We ran HSE06 on B incorporated on the Al sublattice paired with C incorporated on the N sublattice in wurtzite AlN in #186 (charge +2, spin 1/2, about Cs symmetry, nucleus: Al with 4 N at 1.88 to 1.93 Å, 4.97 Å from the atom with the most spin, mean of 2 alike) (remark: the isotropic part lacks core polarization) and found that its isotropic ²⁷Al hyperfine coupling a is 4.45 MHz and its axial ²⁷Al hyperfine coupling b (A∥ = a + 2b) is 0.57 MHz.